Calculated properties

At the HSE level, B in an interstitial position in amorphous N-Si (42.9 at.% Si, balance N) (remark: this method missed its lab check in oxides; a learned potential made the glass; only 2 of 6 sites gave a value) shows a standard deviation over sites of the vertical level above valence band (charge +3 to +2) of 0.09 eV.